Calculated properties

We ran r²SCAN on a Zn atom (bonded to 4 O; 2.63 Å from the defect) at an O vacancy (charge +2; the missing O was bonded to 1 Ga and 3 Zn; nearest metals Zn at 2.1 Å, Zn at 2.6 Å, Zn at 2.7 Å, Ga at 2.9 Å and In at 3.5 Å) in amorphous InGaZnO4 (remark: not checked against measurements; a learned potential made the glass; without the cell's charged background, about 0.2 eV higher per unit of positive charge; with the core hole its sign may differ) and found that its initial-state Zn 1s binding energy relative to the average for zinc in the defect-free film is 0.63 eV and its initial-state Zn 1s core-level shift (CLS) from the same atom's binding energy in the pristine structure is 0.49 eV.